At the transition-state theory on r2SCAN+rVV10 level, one Zn atom adsorbed on F-covered TiN(111) (1 ML F at the positions of the next N plane) (remark: this method missed its lab check on barriers; a barrier under about 0.01 eV isn't resolved; an idealized termination; the prefactor is assumed, and may be tenfold off; only a scale, as the barrier is under 3 kT) shows a rate per path of hopping in the easiest direction (25 °C) of 5.7e+12 s⁻¹, a rate per path of hopping in the easiest direction (100 °C) of 7.3e+12 s⁻¹, a rate per path of hopping in the easiest direction (250 °C) of 1e+13 s⁻¹ and a rate per path of hopping in the easiest direction (400 °C) of 1.4e+13 s⁻¹.